Calculated properties

Within r2SCAN+rVV10 with HSE06 band edges, the cubic BaS(100)/orthorhombic BaSi2O5(100) heterointerface is found to have a valence band offset Ev(BaS) − Ev(BaSi2O5) of 2.60 eV and a conduction band offset Ec(BaS) − Ec(BaSi2O5) of -1.02 eV. the hexagonal BN(0001)/hexagonal CuI(0001)A heterointerface was studied in r2SCAN+rVV10 with HSE06 band edges, where its valence band offset Ev(BN) − Ev(CuI) equals -1.40 eV and its conduction band offset Ec(BN) − Ec(CuI) equals 1.52 eV. the cubic CaF2(111)/tetragonal TbPO4(110) heterointerface, coincidence cell 2 was studied in r2SCAN+rVV10 with HSE06 band edges (remark: 4f levels left out), where its valence band offset Ev(CaF2) − Ev(TbPO4) equals -2.29 eV and its conduction band offset Ec(CaF2) − Ec(TbPO4) equals -0.707 eV. the orthorhombic Y3TaO7(110)/SnSe(100) (Pnma) heterointerface was studied in r2SCAN+rVV10 with HSE06 band edges, where its valence band offset Ev(Y3TaO7) − Ev(SnSe) equals -2.75 eV and its conduction band offset Ec(Y3TaO7) − Ec(SnSe) equals 1.34 eV. Within r2SCAN+rVV10 with HSE06 band edges, the cubic KCl(100)/cubic MgTe2(100) heterointerface is found to have a valence band offset Ev(KCl) − Ev(MgTe2) of -2.03 eV and a conduction band offset Ec(KCl) − Ec(MgTe2) of 2.82 eV. Within r2SCAN+rVV10 with HSE06 band edges, the cubic PbF2(111)/rhombohedral Sb2Te2Se(0001) heterointerface, coincidence cell 2 is found to have a valence band offset Ev(PbF2) − Ev(Sb2Te2Se) of -2.57 eV and a conduction band offset Ec(PbF2) − Ec(Sb2Te2Se) of 2.66 eV. Within r2SCAN+rVV10 with HSE06 band edges, Fm-3m SrF2(110) on P21/m TiS3(001), fit 2 is found to have a valence band offset Ev(SrF2) − Ev(TiS3) of -2.93 eV and a conduction band offset Ec(SrF2) − Ec(TiS3) of 5.05 eV. Within r2SCAN+rVV10 with HSE06 band edges, R-3m RbSmSe2(10-14) on R-3 Y6WO12(10-11) (remark: 4f levels left out) is found to have a valence band offset Ev(RbSmSe2) − Ev(Y6WO12) of 2.29 eV and a conduction band offset Ec(RbSmSe2) − Ec(Y6WO12) of 0.386 eV. Within r2SCAN+rVV10 with HSE06 band edges, the cubic GaP(110)/orthorhombic YScO3(100) heterointerface is found to have a valence band offset Ev(GaP) − Ev(YScO3) of 2.67 eV and a conduction band offset Ec(GaP) − Ec(YScO3) of -1.42 eV. the monoclinic Lu2SiO5(10-1)/monoclinic Y2SiO5(10-1) heterointerface, coincidence cell 2 was studied in r2SCAN+rVV10 with HSE06 band edges, where its valence band offset Ev(Lu2SiO5) − Ev(Y2SiO5) equals 0.200 eV and its conduction band offset Ec(Lu2SiO5) − Ec(Y2SiO5) equals 0.156 eV. Within r2SCAN+rVV10 with HSE06 band edges, Fm-3m CdF2(111) on Fm-3m Na2Te(111) is found to have a valence band offset Ev(CdF2) − Ev(Na2Te) of -4.18 eV and a conduction band offset Ec(CdF2) − Ec(Na2Te) of -1.67 eV. Fm-3m KCl(100) on F-43m CdTe(100), fit 2 was studied in r2SCAN+rVV10 with HSE06 band edges, where its valence band offset Ev(KCl) − Ev(CdTe) equals -3.15 eV and its conduction band offset Ec(KCl) − Ec(CdTe) equals 2.15 eV. Within r2SCAN+rVV10 with HSE06 band edges, the tetragonal AgGaS2(110)/tetragonal CuAlS2(101) heterointerface is found to have a valence band offset Ev(AgGaS2) − Ev(CuAlS2) of -0.625 eV and a conduction band offset Ec(AgGaS2) − Ec(CuAlS2) of -1.49 eV. P4/nmm LaOBr(001) on I4/mmm Ba2ZrO4(001) was studied in r2SCAN+rVV10 with HSE06 band edges, where its valence band offset Ev(LaOBr) − Ev(Ba2ZrO4) equals -2.69 eV and its conduction band offset Ec(LaOBr) − Ec(Ba2ZrO4) equals -2.28 eV. the cubic CaF2(111)/trigonal La2O3(0001) heterointerface was studied in r2SCAN+rVV10 with HSE06 band edges, where its valence band offset Ev(CaF2) − Ev(La2O3) equals -2.53 eV and its conduction band offset Ec(CaF2) − Ec(La2O3) equals 1.69 eV. Within r2SCAN+rVV10 with HSE06 band edges, C2/m Ga2O3(100) on I-42d CuAlTe2(001) is found to have a valence band offset Ev(Ga2O3) − Ev(CuAlTe2) of -1.90 eV and a conduction band offset Ec(Ga2O3) − Ec(CuAlTe2) of 0.160 eV. Within r2SCAN+rVV10 with HSE06 band edges, Pnma Sb2Se3(100) on P63/mmc LiO(10-10) is found to have a valence band offset Ev(Sb2Se3) − Ev(LiO) of -0.0911 eV and a conduction band offset Ec(Sb2Se3) − Ec(LiO) of -3.11 eV. Within r2SCAN+rVV10 with HSE06 band edges, the cubic SrCl2(111)/hexagonal BaAgSb(0001) heterointerface is found to have a valence band offset Ev(SrCl2) − Ev(BaAgSb) of -5.58 eV and a conduction band offset Ec(SrCl2) − Ec(BaAgSb) of 0.708 eV. Within r2SCAN+rVV10 with HSE06 band edges, Cmc21 Si2N2O(100) on R-3m MgB9N(0001) is found to have a valence band offset Ev(Si2N2O) − Ev(MgB9N) of -2.00 eV and a conduction band offset Ec(Si2N2O) − Ec(MgB9N) of 2.30 eV. Within r2SCAN+rVV10 with HSE06 band edges, the rhombohedral Al2O3(01-12)/orthorhombic Si2N2O(110) heterointerface is found to have a valence band offset Ev(Al2O3) − Ev(Si2N2O) of -1.31 eV and a conduction band offset Ec(Al2O3) − Ec(Si2N2O) of 0.237 eV. Within r2SCAN+rVV10 with HSE06 band edges, the cubic LiBr(100)/tetragonal CuInS2(110) heterointerface, coincidence cell 2 is found to have a valence band offset Ev(LiBr) − Ev(CuInS2) of -1.78 eV and a conduction band offset Ec(LiBr) − Ec(CuInS2) of 3.17 eV. Within r2SCAN+rVV10 with HSE06 band edges, Pnma GeSe(100) on Pnna GeAsSe(001) is found to have a valence band offset Ev(GeSe) − Ev(GeAsSe) of 1.10 eV and a conduction band offset Ec(GeSe) − Ec(GeAsSe) of 0.156 eV. the cubic Mg2Si(111)/cubic Mg2Ge(111) heterointerface was studied in r2SCAN+rVV10 with HSE06 band edges, where its valence band offset Ev(Mg2Si) − Ev(Mg2Ge) equals -0.201 eV and its conduction band offset Ec(Mg2Si) − Ec(Mg2Ge) equals -0.0850 eV. the hexagonal BN(0001)/cubic BeS(111)B heterointerface was studied in r2SCAN+rVV10 with HSE06 band edges, where its valence band offset Ev(BN) − Ev(BeS) equals -2.12 eV and its conduction band offset Ec(BN) − Ec(BeS) equals -0.685 eV.